Computed values

amorphous-state ZrF4, reaction Zr* + 4 F* + H2(g) → Zr vacancy + ZrHF3(g) + HF(g) at a top Zr atom (originally bonded to 6 F), 1.39 nm² cell by RPBE//r²SCAN+rVV10 (remark: r2SCAN+rVV10 missed its lab check on which materials etch; one site of one small amorphous model) -> overall ΔE per removed atom 3.44 eV
α-AlF3(01-12) with one extra AlF3 formula unit, reaction Al* + 3 F* + H2O(g) → AlF2(OH)(g) + HF(g) at the added Al atom (originally bonded to 5 F), 1.92 nm² cell by ωB97M-V//r²SCAN+rVV10 (remark: r2SCAN+rVV10 missed its lab check on which materials etch) -> overall ΔE per removed atom 3.75 eV